Computed values

[PBEsol ΔSCF on r2SCAN+rVV10 geometries] bare GaN(10-10) surface, surface Ga atom (bonded to 3 N, and to Cl of the adsorbate; 0.1 Å below the adsorbate-free surface's top heavy atom; Ga-N 1.84 to 1.95 Å, Ga-adsorbate Cl 2.34 Å; one of 2 alike) beside intact adsorbed TaCl5, coverage 1.01 per nm² (remark: its lab check passed, but had no case like this; partly dissociated, with a bond stretched by over 18%): XPS chemical shift of Ga 2p3/2 from the substrate component = 0.24 eV
[r2SCAN ΔSCF on r2SCAN+rVV10 geometries] hydroxyl-terminated beta-Ga2O3 (010) surface carrying 5.8 OH/nm² at terminal sites and 5.8 OH/nm² at bridging sites, surface Ga atom (bonded to 5 O, and to N of the adsorbate; 1.7 Å below the adsorbate-free surface's top heavy atom) beside the adsorbed product of the step O-H* + Ti(NMe2)4 → O-Ti(NMe2)3* + HNMe2, coverage 0.73 per nm² (remark: its lab check passed, but had no case like this; the product may have lower forms): XPS chemical shift of Ga 2p3/2 from the substrate component = -0.38 eV, Ga 2p3/2 CLS in the initial-state approximation, relative to the substrate peak = -0.28 eV, final-state contribution to the Ga 2p3/2 core-level shift relative to the substrate peak = -0.10 eV